First-principles data

* gas-phase dissociation AlCl2(NH3)⁻ (in loosely held pieces) → AlCl(NH3)⁻ (as loosely held pieces) + Cl: ωB97M-V//ωB97X-D3(BJ) (remark: not checked against measurements) energy change on dissociation at 0 K 5.32 eV
* clean ruthenium (0001) surface, reaction [C6H6N]* + Ru(PhEt)(Et-chd) → [C6H6N]Ru(PhEt)* + Et-chd (Ru(PhEt)(Et-chd) = (1-ethyl-1,4-cyclohexadiene)(ethylbenzene)ruthenium) at a full inhibitor layer of aniline (bound by aniline → C6H6N* + ½ H2; 1.9 per nm²), 1.57 nm² surface unit cell, gas-phase pressure of 10 Pa: transition-state theory on optB88-vdW//r2SCAN+rVV10 (remark: not checked against measurements; from a constrained structure, not a true saddle; the true top may be higher; with estimated vibrations) activation energy of the reaction from the adsorbed state, from the local Arrhenius slope at 250 °C 1.44 eV, base-10 logarithm of the unimolecular rate constant from the adsorbed state in s⁻¹ at 250 °C 1.2, log10 of the reactive sticking coefficient at 250 °C -6.9
* Si–H bond cleavage in the silicon cluster model SiH(SiH₃)₂-H by OH⁻ in aqueous solution, no further explicit waters, etchant at 1 mol/L, associative path: ωB97M-V/SMD//B3LYP-D4 (remark: this method missed its lab check; the change with temperature is unreliable; with so few waters the separated reactants lie too high, so the etchant seems too reactive) ΔG‡(80 °C, largest rise from reactants or any earlier minimum) 41.7 kJ mol⁻¹, log10 of the Eyring rate constant per bond (s⁻¹) at 80 °C and 1 M etchant 6.7
* Sn adatom on suspended graphene with a V4 vacancy (a C atom plus its three nearest neighbours), at its adsorption site: r2SCAN+rVV10 Bader charge of Sn 0.96 e, μ_Sn (Hirshfeld) 0.04 Bohr magnetons, M_tot 1 Bohr magnetons, d_min(Sn–C) 2.15 Å
* vapor-phase elimination of atomic H from CH₂OH to give HOCH, parent molecule: hydroxymethyl radical: r2SCAN-D4//ωB97X-D3(BJ) (remark: not checked against measurements) bond cleavage energy at 0 K 3.78 eV
* In-doped antipolar orthorhombic Pbca ZrO₂ with 6.25% In on the cation sites and 1.56% charge-compensating O vacancies on the O sites, fully relaxed, single Zr₃₀In₂O₆₃ SQS: DFT (PBEsol) (remark: not checked against measurements) computed Eg (counting any defect levels) 3.41 eV
* wurtzite-structure AlN with 50% of its cation sites occupied by Sc, (0001) film, +1% biaxial strain, one Al₂₄Sc₂₄N₄₈ SQS, lowest-barrier unconstrained switching path found, 48 f.u.: r2SCAN meta-GGA (remark: not checked against measurements) barrier height for polarization switching 30.9 meV per formula unit
* the aqueous cleavage of the Si-N bond of SiF3-NHSiH3 (a cluster model of silicon nitride) by HF with H3O⁺, 3 further explicit waters, etchant at 1 mol/L, its parts already together, associative path: ωB97M-V/SMD//B3LYP-D4 (remark: this method missed its lab check) complexation free energy at 25 °C (reactant complex minus separated reactants) 24.7 kJ mol⁻¹, G_rel of the 1st intermediate (adduct, T = 25 °C, referenced to separated reactants) 22.5 kJ mol⁻¹, Gibbs free energy of the second intermediate (adduct) relative to the separated reactants at 25 °C -29.0 kJ mol⁻¹
* O vacancy near the interface of SiO₂ on polar 4H-SiC surfaces, 5.2 Å into the amorphous SiO2 from interface 1, the Si face, (0001), of 4H-SiC against SiO2, total charge 0, reaction: Si-Si + H2O → Si-OH + H-Si: r2SCAN + harmonic transition-state theory (remark: one path at one site in one model; only H's modes are counted, with one too many at the saddle; no tunnelling; not checked against measurements) forward kinetic isotope effect, kH/kD, at 125 °C 2.3, forward kinetic isotope effect, kH/kD, at 400 °C 1.5, H/D KIE for the reverse step at 125 °C 1.2, H/D KIE for the reverse step at 400 °C 1.0
* thermal ALD of Mo3Si on Si-terminated Mo3Si(110) from MoH2Cp2, then SiH2Cl2, doses: 10 Pa for 2 s then 100 Pa for 10 s, with 5 s purges: a mean-field microkinetic model on RPBE//rev-vdW-DF2 (worse than guessing on published processes) (remark: this model missed its lab check; growth from the precursor alone may be false; the model has no sink for the precursor's carbon, so any that stays limits growth; some by-products' volatility is assumed; no growth of Mo3Si, with solid C favoured; that may be false, as this functional puts deposition too far uphill) net growth per cycle of molybdenum at a deposition temperature of 300 °C 0.00 atoms/nm², net growth per cycle of silicon at a deposition temperature of 300 °C 0.00 atoms/nm²
* gaseous NiMe2, name: dimethylnickel: ωB97M-V without VV10//ωB97X-D3(BJ) (remark: not checked against measurements; a ground state's spin is unsure) static isotropic electronic polarizability α_iso 8.66 Å³
* Sc,F-codoped monoclinic ZrO₂ (P21/c) with Sc on 6.25% of cation sites and F on 3.12% of anion sites, fully relaxed, single Zr₃₀Sc₂O₆₂F₂ SQS: r2SCAN+rVV10 (remark: not checked against measurements) bulk modulus K (VRH) 177 GPa, Hill-averaged shear modulus 90 GPa
* Se-substitutional Sb in freestanding ML InSe: r2SCAN+rVV10 with spin–orbit coupling (remark: such values missed their lab check) transition level ε(+/0) measured from the VBM -0.08 eV, transition level ε(+/0) measured down from the CBM 2.13 eV, Fermi-level position of the +1/0 charge-state transition, with the vacuum level as zero -6.32 eV, transition level ε(0/−) measured from the VBM 0.87 eV, transition level ε(0/−) measured down from the CBM 1.18 eV, Fermi-level position of the 0/-1 charge-state transition, with the vacuum level as zero -5.37 eV
* 4H-SiC (P63mc) with Ga on 2.08% of the C sites (1.0×10²¹ cm⁻³), periodic array of neutral dopants, site beside 4 Si (hexagonal), at the undoped r2SCAN lattice, a competing form, moved to the site beside 4 Si (quasi-cubic), site symmetry 3m: r2SCAN meta-GGA (remark: not checked against measurements) total energy relative to the favored structure with 3m site symmetry 0.01 eV, mean radius R1 of the first coordination shell of Ga 2.167 Å, smallest first-neighbour distance around gallium 2.142 Å, length of the longest bond between gallium and its nearest neighbours 2.175 Å, shift of Ga away from its nominal lattice site 0.04 Å, net magnetic moment per dopant 1 Bohr magnetons
* gaseous Mg(OEt)2, name: diethoxomagnesium: PBE0-D3(BJ)//ωB97X-D3(BJ) (remark: not checked against measurements) first vertical ionization energy 8.74 eV, IE_ad 8.69 eV, EA_ad 0.54 eV, vertical detachment energy of the anion 1.36 eV
* gaseous BiI3, name: bismuth triiodide: ωB97M-V without VV10//ωB97X-D3(BJ) (remark: not checked against measurements) static isotropic electronic polarizability α_iso 23.4 Å³
* low-density amorphous SiO₂, one Kr atom, diffusion bottleneck of a single cell, in an Si9O9 ring, centered 2.58 Å from the closest atom of the guest-free glass, closest contact d(Kr–O) = 2.88 Å: transition-state theory on r2SCAN+rVV10 (remark: not checked against measurements; the glass is a bond-switching model; uncertain by an order of magnitude or more; a real film may be far more permeable) log10 of that cell's dilute-gas permeability in mol/(m s Pa) at 200 °C -16.0, log10 of that cell's dilute-gas permeability in mol/(m s Pa) at 400 °C -15.4, log10 of that cell's dilute-gas permeability in mol/(m s Pa) at 900 °C -14.6
* one Ir atom on free-standing monolayer 1H-MoSe2 with one Se vacancy in the upper face, where it lands from below: r2SCAN+rVV10 (remark: this method missed its lab check) height relative to the layer mid-plane (negative below) -2.70 Å
* InGaZnO4 [P2/m], Fe on Ga's site, Ga and Zn ordered in rows, charge 0, spin 5/2, about Cs symmetry, nucleus: Fe with 5 O at 1.89 to 2.17 Å, part of the defect and with the most spin: r2SCAN on HSE06 geometries Voronoi spin population of the atom 4.130 electrons
* amorphous HfO2 with 6.7 OH per nm², reaction C4H12NOSi* + H* → C4H13NOSi at a full inhibitor layer of bis(dimethylamino)dimethylsilane (bound by SiMe2(NMe2)2 + H* → SiC4H12N* + C2H7N; 1.7 per nm²), 1.19 nm² cell: r2SCAN+rVV10 (remark: one patch of a glass that a learned potential made) dTS(H–O) of the bond formed in the reaction 1.10 Å, dTS(O–H) of the bond cleaved in the reaction 1.37 Å, dTS(O–Hf) of the bond cleaved in the reaction 2.24 Å, lower bound on ν_imag of the transition state 456 cm⁻¹, ΔZPE‡ -0.05 eV
* bare Ir(111), surface Ir atom (bonded to 9 Ir, and to O of the adsorbate; 0.1 Å above the adsorbate-free surface's top heavy atom; one of 2 alike) beside intact adsorbed O2, coverage 0.98 per nm²: r2SCAN ΔSCF on r2SCAN+rVV10 geometries Ir 4f7/2 binding energy (referenced to the Fermi level, calibrated to one measured line) 60.84 eV, Ir 4f7/2 core-level shift with respect to the substrate line 0.03 eV, initial-state contribution to the substrate-referenced iridium 4f7/2 binding-energy shift -0.03 eV, final-state term of ΔEB(Ir 4f7/2) relative to the substrate peak 0.06 eV
* gas-phase dissociative ionization e⁻ + PO(OMe) → P(OMe) + O⁺ + 2 e⁻: CCSD(T)//ωB97X-D3(BJ) (remark: not checked against measurements) minimum energy thermochemically required for the reaction at 0 K 20.62 eV
* gaseous FeBr(CO)2, name: bromodicarbonyliron: ωB97M-V//ωB97X-D3(BJ) (remark: a ground state's spin is unsure) cation energy change on optimisation from the neutral molecule's geometry -0.49 eV
* perovskite polymorph of SrTiO₃, Cc phase under +0.5% (110) epitaxial strain: DFT-LDA (remark: not checked against measurements; its symmetry isn't settled) strain energy relative to the unstrained cell 3.0 meV per formula unit, mean in-plane stress (positive for tension) 1.5 GPa
* pseudomorphic Ge on Si(001), Si atom (bonded to 2 Si at 2.35 Å and 2 Ge at 2.38 Å; 0.7 Å into the Si from the interface) in a stack: HSE06 ΔSCF (remark: atoms' shifts narrowly missed their lab check; one small model of the interface; the frozen core made Si's shifts 12% too large in test molecules) ΔEB(Si 2p) referenced to the average line position inside the silicon 0.01 eV
* Si₃N₄/Si(111), N atom (bonded to 3 Si at 1.75 to 1.83 Å; 5.5 Å into the amorphous Si3N4 from the interface) in a stack: HSE06 ΔSCF (remark: atoms' shifts narrowly missed their lab check; one small model of the interface) N 1s CLS vs. mean BE inside a-Si₃N₄ 0.40 eV
* bare (100)-oriented silicon surface with asymmetric dimers in a primitive (2×2) pattern, Cl atom (in Cl2HSi; bonded to Si; one of 2 alike) of reacted SiHCl3 (split into Cl2HSi (on Si) and Cl (on Si)), coverage = 0.85/nm2: PBEsol ΔSCF on r2SCAN+rVV10 geometries (remark: not checked against measurements; other products may be lower) Cl 2p3/2 core-level shift with respect to Si-bound Cl in gaseous SiHCl₃ -1.87 eV
* B-tantalum(V) oxide, Ar interstitial: r2SCAN meta-GGA (remark: a lower state may be missing; the spin is unsure) unpaired electron number in the q = 0 state 0.0
* one Sc atom on free-standing pristine monolayer 1H-WSe2: r2SCAN+rVV10 (remark: not checked against measurements; assumes that the spin changes freely) Eb for penetration through the sheet, from the landing site 1.58 eV
* TiCl₄ adsorbed on the bare (111) facet of Al, coverage 0.91 × 10¹⁴ cm⁻², molecular state: rev-vdW-DF2 (remark: the same calculation in r2SCAN+rVV10 missed its lab check) binding energy to the surface (negative if bound) -1.24 eV
* gas-phase reaction Si(OMe)3(OSiMe3) → Si(OMe)3 + OSiMe3: ωB97M(2)//PBE0-D3(BJ) (remark: not checked against measurements) bond strength as the dissociation enthalpy at T = 298 K 602.8 kJ mol⁻¹
* the reaction AlH2F* → AlHF* + H* on Rh(111): harmonic transition-state theory on optB88-vdW//rev-vdW-DF2 (remark: the same calculation in rev-vdW-DF2 missed its lab check on barriers; a bond is so stretched that an adsorbate may be little more than its pieces) log10(k_rev/s⁻¹) at 300 °C, per site at unit coverages 12.7